| crystal | space group | theory | computed lowest direct band-gap energy E_dir [eV] |
|---|---|---|---|
| SrPb₃Zr₂S₄Te₄ | Amm2 | HSE | 1.167 |